Calculated properties

Within DFT-r2SCAN, La₄Pd (I4/m) is found to have a volume-specific absorption cross-section σ_abs/V of a small sphere in H₂O (400–700 nm) of 19 μm²/μm³ and a volume-specific absorption cross-section σ_abs/V of a small sphere in H₂O (700–1350 nm) of 4.2 μm²/μm³.
In4Sn4Bi (I4/mmm) was studied in DFT-r2SCAN, where its volume-specific absorption cross-section σ_abs/V of a small sphere in H₂O (400–700 nm) equals 4.6 μm²/μm³ and its volume-specific absorption cross-section σ_abs/V of a small sphere in H₂O (700–1350 nm) equals 1.4 μm²/μm³.
CaYbNi₄Ge₂ (P6̄m2) was studied in DFT-r2SCAN, where its volume-specific absorption cross-section σ_abs/V of a small sphere in H₂O (400–700 nm) equals 28 μm²/μm³ and its volume-specific absorption cross-section σ_abs/V of a small sphere in H₂O (700–1350 nm) equals 6.3 μm²/μm³.
ScZrCoRu (F4̄3m) was studied in DFT-r2SCAN, where its volume-specific absorption cross-section σ_abs/V of a small sphere in H₂O (400–700 nm) equals 11 μm²/μm³ and its volume-specific absorption cross-section σ_abs/V of a small sphere in H₂O (700–1350 nm) equals 5.1 μm²/μm³.
Within DFT-r2SCAN, Zr3Zn4Se (I4/mcm) is found to have a volume-specific absorption cross-section σ_abs/V of a small sphere in H₂O (400–700 nm) of 16 μm²/μm³ and a volume-specific absorption cross-section σ_abs/V of a small sphere in H₂O (700–1350 nm) of 4.5 μm²/μm³.
Within DFT-r2SCAN, Y₄CoAg (F4̄3m) is found to have a volume-specific absorption cross-section σ_abs/V of a small sphere in H₂O (400–700 nm) of 15 μm²/μm³ and a volume-specific absorption cross-section σ_abs/V of a small sphere in H₂O (700–1350 nm) of 4.9 μm²/μm³.
Within DFT-r2SCAN, CaRh₄Ge₂ (P4₂/mnm) is found to have a volume-specific absorption cross-section σ_abs/V of a small sphere in H₂O (400–700 nm) of 13 μm²/μm³ and a volume-specific absorption cross-section σ_abs/V of a small sphere in H₂O (700–1350 nm) of 4.2 μm²/μm³.
LaIr2Al5 (Immm) was studied in DFT-r2SCAN, where its volume-specific absorption cross-section σ_abs/V of a small sphere in H₂O (400–700 nm) equals 20 μm²/μm³ and its volume-specific absorption cross-section σ_abs/V of a small sphere in H₂O (700–1350 nm) equals 5.5 μm²/μm³.
Within DFT-r2SCAN, Ba₂Au₃Al₄Ge (P4̄m2) is found to have a volume-specific absorption cross-section σ_abs/V of a small sphere in H₂O (400–700 nm) of 20 μm²/μm³ and a volume-specific absorption cross-section σ_abs/V of a small sphere in H₂O (700–1350 nm) of 5.5 μm²/μm³.
Within DFT-r2SCAN, Rh₅IrZn₄ (P4/mmm) is found to have a volume-specific absorption cross-section σ_abs/V of a small sphere in H₂O (400–700 nm) of 15 μm²/μm³ and a volume-specific absorption cross-section σ_abs/V of a small sphere in H₂O (700–1350 nm) of 3.5 μm²/μm³.
Within DFT-r2SCAN, BaMg6In4 (P-6m2) is found to have a volume-specific absorption cross-section σ_abs/V of a small sphere in H₂O (400–700 nm) of 10 μm²/μm³ and a volume-specific absorption cross-section σ_abs/V of a small sphere in H₂O (700–1350 nm) of 3.7 μm²/μm³.
Ta₆Al₇ (R3̄m) was studied in DFT-r2SCAN, where its volume-specific absorption cross-section σ_abs/V of a small sphere in H₂O (400–700 nm) equals 12 μm²/μm³ and its volume-specific absorption cross-section σ_abs/V of a small sphere in H₂O (700–1350 nm) equals 5.1 μm²/μm³.
Within DFT-r2SCAN, Y5Rh4Pd (P4/mmm) is found to have a volume-specific absorption cross-section σ_abs/V of a small sphere in H₂O (400–700 nm) of 25 μm²/μm³ and a volume-specific absorption cross-section σ_abs/V of a small sphere in H₂O (700–1350 nm) of 6.1 μm²/μm³.
Ca4AgAl (P4/mmm) was studied in DFT-r2SCAN, where its volume-specific absorption cross-section σ_abs/V of a small sphere in H₂O (400–700 nm) equals 49 μm²/μm³ and its volume-specific absorption cross-section σ_abs/V of a small sphere in H₂O (700–1350 nm) equals 5.3 μm²/μm³.
Within DFT-r2SCAN, TiVMo₆ (P4/mmm) is found to have a volume-specific absorption cross-section σ_abs/V of a small sphere in H₂O (400–700 nm) of 10 μm²/μm³ and a volume-specific absorption cross-section σ_abs/V of a small sphere in H₂O (700–1350 nm) of 3.7 μm²/μm³.
TaRu (P4/mmm) was studied in DFT-r2SCAN, where its volume-specific absorption cross-section σ_abs/V of a small sphere in H₂O (400–700 nm) equals 8.5 μm²/μm³ and its volume-specific absorption cross-section σ_abs/V of a small sphere in H₂O (700–1350 nm) equals 6.2 μm²/μm³.
Mn9Co7 (Pm-3m) was studied in DFT-r2SCAN, where its volume-specific absorption cross-section σ_abs/V of a small sphere in H₂O (400–700 nm) equals 10 μm²/μm³ and its volume-specific absorption cross-section σ_abs/V of a small sphere in H₂O (700–1350 nm) equals 5.5 μm²/μm³.
Within DFT-r2SCAN, ZrPd₃ (Pm3̄m) is found to have a volume-specific absorption cross-section σ_abs/V of a small sphere in H₂O (400–700 nm) of 7.1 μm²/μm³ and a volume-specific absorption cross-section σ_abs/V of a small sphere in H₂O (700–1350 nm) of 1.7 μm²/μm³.
Within DFT-r2SCAN, Ca₂La₃ (R3̄m) is found to have a volume-specific absorption cross-section σ_abs/V of a small sphere in H₂O (400–700 nm) of 24 μm²/μm³ and a volume-specific absorption cross-section σ_abs/V of a small sphere in H₂O (700–1350 nm) of 4.6 μm²/μm³.
Ni₆AlSi (P4/mmm) was studied in DFT-r2SCAN, where its volume-specific absorption cross-section σ_abs/V of a small sphere in H₂O (400–700 nm) equals 16 μm²/μm³ and its volume-specific absorption cross-section σ_abs/V of a small sphere in H₂O (700–1350 nm) equals 2.7 μm²/μm³.
Sc₂NiPt₂ (Immm) was studied in DFT-r2SCAN, where its volume-specific absorption cross-section σ_abs/V of a small sphere in H₂O (400–700 nm) equals 16 μm²/μm³ and its volume-specific absorption cross-section σ_abs/V of a small sphere in H₂O (700–1350 nm) equals 4.6 μm²/μm³.
Ca₂MgPt₂In₃ (Cm) was studied in DFT-r2SCAN, where its volume-specific absorption cross-section σ_abs/V of a small sphere in H₂O (400–700 nm) equals 19 μm²/μm³ and its volume-specific absorption cross-section σ_abs/V of a small sphere in H₂O (700–1350 nm) equals 5.9 μm²/μm³.
Ta₆Mo₂Rh (C2/m) was studied in DFT-r2SCAN, where its volume-specific absorption cross-section σ_abs/V of a small sphere in H₂O (400–700 nm) equals 9.9 μm²/μm³ and its volume-specific absorption cross-section σ_abs/V of a small sphere in H₂O (700–1350 nm) equals 3.5 μm²/μm³.
Within DFT-r2SCAN, Co₂MoGa (P4/mmm) is found to have a volume-specific absorption cross-section σ_abs/V of a small sphere in H₂O (400–700 nm) of 9.7 μm²/μm³ and a volume-specific absorption cross-section σ_abs/V of a small sphere in H₂O (700–1350 nm) of 4.5 μm²/μm³.